| Compound | Symmetry | Case | Method | Remark | Result |
|---|---|---|---|---|---|
| Pd3AgCu2 | P4/mmm | Ag_Cu[0], 24-site supercell | r²SCAN | - | D(E) averaged from about 0.4 eV below to about 0.4 eV above EF 0.907 states/eV per atom |
| Ta2Ge | I4/mcm | - | DFT-LDA | - | D(E) averaged from about 0.4 eV below to about 0.4 eV above EF 0.616 states/eV per atom |
| Ta2CrS6 | C2/m | V_Ta[0], 36-site supercell | r²SCAN+rVV10 | doubtful: the average over energy may be far from the value at the Fermi level itself, and can even change the other way | D(E) averaged from about 0.4 eV below to about 0.4 eV above EF 0.107 states/eV per atom; degree of spin polarisation around EF 45.57 % |
| Ni3In | Pm-3m | - | GGA-PBEsol | - | D(E) averaged from about 0.4 eV below to about 0.4 eV above EF 1.142 states/eV per atom; degree of spin polarisation around EF -27.87 %; largest on-site spin moment 0.247 μB |
| MnFeGa12 | Amm2 | - | AM05 | - | D(E) averaged from about 0.4 eV below to about 0.4 eV above EF 0.385 states/eV per atom |
| Sc2ZrPd | P4/mmm | Sc_Zr[0], 32-site supercell | HSE | - | D(E) averaged from about 0.4 eV below to about 0.4 eV above EF 0.824 states/eV per atom |
| Ni4Cu4Zn | I4/mmm | - | r²SCAN+SOC | - | D(E) averaged from about 0.4 eV below to about 0.4 eV above EF 0.932 states/eV per atom |
| Hf2Zr2TiSe10 | P3m1 | O_i[0], 45-site supercell | rVV10 | doubtful: the average over energy may be far from the value at the Fermi level itself, and can even change the other way | D(E) averaged from about 0.4 eV below to about 0.4 eV above EF 0.200 states/eV per atom |
| LaIr3Pt2 | P6/mmm | - | BEEF-vdW | - | D(E) averaged from about 0.4 eV below to about 0.4 eV above EF 0.844 states/eV per atom |
| SrAg5Al7 | Imm2 | Pd_Ag (12-fold site), Pd doping level: 20% | r²SCAN+SOC | - | D(E) averaged from about 0.4 eV below to about 0.4 eV above EF 0.278 states/eV per atom |
| TiWB2 | Pmc2_1 | Ti_W[0], 32-site supercell | mBEEF | - | D(E) averaged from about 0.4 eV below to about 0.4 eV above EF 0.231 states/eV per atom |
| Ti3Ir2Zn3 | P-62m | neutral Ir-on-Ti antisite, 24-atom cell | GGA-PBEsol | - | D(E) averaged from about 0.4 eV below to about 0.4 eV above EF 0.587 states/eV per atom |
| RuCo6 | R-3m | - | GGA-PBEsol | - | D(E) averaged from about 0.4 eV below to about 0.4 eV above EF 1.264 states/eV per atom; degree of spin polarisation around EF -41.59 %; G_VRH 124.8 GPa; VRH Young's modulus 320.4 GPa; C11 460.4 GPa; C12 166.8 GPa |
| TiNi2Sn | Fm-3m | Si_Sn, 1 out of 8 | r²SCAN+SOC | - | D(E) averaged from about 0.4 eV below to about 0.4 eV above EF 0.604 states/eV per atom |
| Y5Ru2Ga | Fmmm | Cd_Ga, 1 out of 4 | DFT-LDA | - | D(E) averaged from about 0.4 eV below to about 0.4 eV above EF 0.789 states/eV per atom |
| ZrIn2Al | I4/mmm | - | r²SCAN | - | D(E) averaged from about 0.4 eV below to about 0.4 eV above EF 0.324 states/eV per atom |